Computed values

With Boltzmann equation in PET-MAD, on a structure that the potential relaxed and DFT didn't, we obtain for Y$_{2}$O$_{3}$ [Ia$\bar{3}$] (temperature: 300) a MLIP-BTE fraction of phonon thermal conductivity arising from intermode tunneling at 300 K of 7.38 %, a four-phonon scattering fraction for heat-carrying phonons at 300 K (BTE, MLIP) of 2.4 %, a MLIP-BTE mean free path Λ$_{50}$ at 50% thermal conductivity accumulation at 300 K of 119.0 nm, an a-axis lattice thermal conductivity at 300 K (BTE, machine-learned potential) of 12.29 W/mK, a lattice thermal conductivity κ$_{b}$ at 300 K from BTE calculations with an ML potential of 12.29 W/mK and a lattice contribution to the c-axis thermal conductivity at 300 K from Boltzmann transport theory with a machine learning potential (MLP) of 12.29 W/mK. As measured, it has a thermal conductivity of 13.4 W/(m K) (cubic, single crystal) and a thermal conductivity of 13.6 W/(m K) (single crystal).
Calculations on Na$_{5}$CuSb$_{2}$ [Pmma] with HSE06+D3 yield a theoretical energy band gap of 0.91 eV.
With r2SCAN, we obtain for Li$_{2}$Mn(CO$_{3}$)F$_{2}$ [Pbam] a max. atomic moment of 4.17 μ_B, a magnetisation μ$_{0M}$ of 0.00 T and a ferromagnetic stabilization energy relative to the lowest competing magnetic order of -4 meV per magnetic atom.
Calculations on SnGeSeS [Pmc2$_{1}$] with r²SCAN+rVV10 yield a modulus of rigidity of 22 GPa and an elastic modulus (E) of 54 GPa.
Calculations on GeS$_{2}$ [I$\bar{4}$2d] with time-dependent r²SCAN yield an energy loss at the strongest EEL peak by time-dependent density functional theory of 19.2 eV.
Calculations on CuPb$_{2}$ [P4$_{2}$/mnm] with r2SCAN yield a net spin moment of 0.00 μB per atom.
Calculations on LiPN2 [I-42d] with r²SCAN, from the elastic constants yield a compressional wave speed in the polycrystal of 9.90 km/s, a shear-wave speed in the polycrystal of 6.03 km/s and a Debye characteristic temperature from elastic data of 935 K.
Calculations on KTiO2 [I-42d] with r²SCAN+U yield a modulus of rigidity of 28 GPa and an elastic modulus (E) of 73 GPa.
Calculations on CuB2O4 [I-42d] with r2SCAN yield a mass density of 4.01 g/cc, an energy above the convex hull of competing phases of -49 meV atom⁻¹ and a cohesive energy E$_{c}$ of 6.04 eV/atom. In the lab, CuB2O4 (I-42d) shows a density of 3.86 g/cm³ (powder).
Calculations on GeSiO$_{4}$ [P2/c] (temperature: 300, bands: hse06, carriers: electrons, doping: 19) with AMSET (r²SCAN's bands fitted to HSE06's, with spin-orbit coupling) yield a S (AMSET, n$_{e}$ = 10¹⁹ cm⁻³, T = 300 K) of -143 uV/K, a maximum n-type power factor at 300 K (AMSET) of 5.5 μW/(cm K²), a (S²σ)_max along the best-performing axis (n-type, T = 300 K, AMSET) of 5.6 μW/(cm K²), an n-type power factor anisotropy at 300 K (AMSET, best-axis peak over worst-axis value at the same doping) of 1.0 and a maximum figure of merit zT under electron doping at 300 K using an assumed lattice thermal conductivity of 0.16.
With HSE06+D3, we obtain for SrBi2O4 [C2/m] a heat of formation of -1.75 eV/atom.
With r2SCAN, we obtain for Ba2HgGe [Fm-3m] a net spin moment of 0.00 μB per atom.